Calculated properties

Within r2SCAN meta-GGA, B2 ZrN is found to have an E_form of -1.02 eV/atom. When ZrN (Fm-3m) is measured, the formation enthalpy is -87 kcal/mol (298 K).
Within r2SCAN meta-GGA, YFe2GaC in Cmcm is found to have an E_form of -0.30 eV/atom.
Within DFT (PBE), PuGa2Al2 in I4/mmm is found to have an E_form of -0.31 eV/atom.
HoAs in Fm-3m was studied in DFT (PBE), where its E_form equals -1.53 eV/atom. When it is measured, the formation enthalpy is -72.3 kcal/mol, or -1.57 eV/atom (NaCl structure).